Formula; Space group; System; Method; Remark; Result
Ni2MnMgN; P4/mmm, no. 123; -; MACE-MPA-0 (machine-learned potential); -; minimum optical phonon frequency ω_min at the Γ point (imaginary modes negative) 82.93 cm⁻¹
Zn2Li2Sr3Sb4; P-3m1, no. 164; -; SOGGA; -; minimum optical phonon frequency ω_min at the Γ point (imaginary modes negative) 20.68 cm⁻¹
VTiGe; P-62m, no. 189; -; PET-OMat-S (machine-learned potential); -; minimum optical phonon frequency ω_min at the Γ point (imaginary modes negative) 131.5 cm⁻¹
MgLi2C2O6; R-3, no. 148; -; MACE-MPA-0 (machine-learned potential); -; minimum optical phonon frequency ω_min at the Γ point (imaginary modes negative) 112.9 cm⁻¹
VTaTi2Ge2; Immm, no. 71; -; MACE-MPA-0 (machine-learned potential); -; minimum optical phonon frequency ω_min at the Γ point (imaginary modes negative) 117.4 cm⁻¹
Co4V3TiGe4; Pm, no. 6; -; MACE-MPA-0 (machine-learned potential); -; minimum optical phonon frequency ω_min at the Γ point (imaginary modes negative) 75.43 cm⁻¹
PbCs2F6; Fm-3m, no. 225; on the lattice of Cs2SnF6; r²SCAN; -; "minimum optical phonon frequency ω_min at the Γ point (imaginary modes negative) 54.38 cm⁻¹; average electronic part of the relative permittivity 2.176; directionally averaged long-wavelength refractive index 1.475; signed birefringence (n_ε − n_ω) 0.000"
LaPt2Sn2; P4/nmm; -; PET-OMAD-S (machine-learned potential); -; minimum optical phonon frequency ω_min at the Γ point (imaginary modes negative) -43.70 cm⁻¹
Ni2Lu Laves phase; -; -; optPBE-vdW; -; minimum optical phonon frequency ω_min at the Γ point (imaginary modes negative) 108.1 cm⁻¹
MoZr8; I4/mmm, no. 139; -; GGA-PBEsol; -; minimum optical phonon frequency ω_min at the Γ point (imaginary modes negative) -39.64 cm⁻¹
BaIn2O4; I4/mmm; -; PBEsol+D3(BJ); -; minimum optical phonon frequency ω_min at the Γ point (imaginary modes negative) 40.45 cm⁻¹
Sn3SeTe2; P-3m1, no. 164; -1% uniaxial strain along [0001]; PET-OMAD-S (machine-learned potential); -; minimum optical phonon frequency ω_min at the Γ point (imaginary modes negative) 28.00 cm⁻¹
Ta4Hf3N7; C2/m, no. 12; -; GGA-PBEsol; -; minimum optical phonon frequency ω_min at the Γ point (imaginary modes negative) 71.34 cm⁻¹
C18H10Te4; P-1, no. 2; -; r2SCAN+D3(BJ); -; minimum optical phonon frequency ω_min at the Γ point (imaginary modes negative) 29.58 cm⁻¹
4H-GeC; P63mc; -4.5% uniaxial strain along [0001], other dimensions held; r2SCAN+D3(BJ)-ATM; -; "minimum optical phonon frequency ω_min at the Γ point (imaginary modes negative) 122.5 cm⁻¹; average electronic part of the relative permittivity 7.327; directionally averaged long-wavelength refractive index 2.707; signed birefringence (n_ε − n_ω) -0.059"
SnAg5Sb; P4/mmm, no. 123; -; SevenNet-0 (machine-learned potential); doubtful: it relaxed to a cell whose proportions differ from the given one's by over 8%; minimum optical phonon frequency ω_min at the Γ point (imaginary modes negative) 51.96 cm⁻¹
Sn3NiRu2La3; P-62m, no. 189; -; MACE-MPA-0 (machine-learned potential); -; minimum optical phonon frequency ω_min at the Γ point (imaginary modes negative) 60.71 cm⁻¹
carbon dioxide (CO2); P4_2/mnm, no. 136; at 6 GPa; LDA; -; minimum optical phonon frequency ω_min at the Γ point (imaginary modes negative) 171.8 cm⁻¹
Cu2Ag2Ni3; C2/m, no. 12; -; EAM (force field); -; minimum optical phonon frequency ω_min at the Γ point (imaginary modes negative) 89.81 cm⁻¹
Zn8Pt; I4/mmm, no. 139; -; PET-OMAD-S (machine-learned potential); -; minimum optical phonon frequency ω_min at the Γ point (imaginary modes negative) 78.30 cm⁻¹
Nb5W4Co; P4/mmm; -; SevenNet-l3i5 (machine-learned potential); not the ground state; minimum optical phonon frequency ω_min at the Γ point (imaginary modes negative) 41.08 cm⁻¹
La2Rh4FeBi3; P-4m2; -; GGA-PBEsol; not the ground state; minimum optical phonon frequency ω_min at the Γ point (imaginary modes negative) 42.60 cm⁻¹
Lu4Sb3Se; Pmm2, no. 25; -; PET-OMat-S (machine-learned potential); -; minimum optical phonon frequency ω_min at the Γ point (imaginary modes negative) 49.35 cm⁻¹
Pd7Rh; Fm-3m, no. 225; -; GGA-PBEsol; -; minimum optical phonon frequency ω_min at the Γ point (imaginary modes negative) 107.6 cm⁻¹
KAuTeSe2; C2/c; -; r²SCAN; -; minimum optical phonon frequency ω_min at the Γ point (imaginary modes negative) 26.77 cm⁻¹
Al2Cr3MoC2; P3m1, no. 156; -; PET-OMat-S (machine-learned potential); -; minimum optical phonon frequency ω_min at the Γ point (imaginary modes negative) 85.53 cm⁻¹
Ni6VGe6; P6/mmm, no. 191; -; r²SCAN; -; minimum optical phonon frequency ω_min at the Γ point (imaginary modes negative) -69.60 cm⁻¹
Pt2CoPd; P4/mmm, no. 123; -; EAM (force field); -; minimum optical phonon frequency ω_min at the Γ point (imaginary modes negative) 113.0 cm⁻¹
C10H10Cl4N2Pt; C2/m, no. 12; at 2 GPa; r2SCAN+D3(BJ); -; minimum optical phonon frequency ω_min at the Γ point (imaginary modes negative) 61.62 cm⁻¹
SnPdF6; R-3m, no. 166; -; PET-MAD-S 1.6 (machine-learned potential); -; minimum optical phonon frequency ω_min at the Γ point (imaginary modes negative) -90.87 cm⁻¹
RhHfLiGe; F-43m, no. 216; -; MACE-MPA-0 (machine-learned potential); -; minimum optical phonon frequency ω_min at the Γ point (imaginary modes negative) 167.9 cm⁻¹
C6H5IN2; P-1, no. 2; -; PET-MAD-S 1.6+D3(BJ) (machine-learned potential); -; minimum optical phonon frequency ω_min at the Γ point (imaginary modes negative) 53.77 cm⁻¹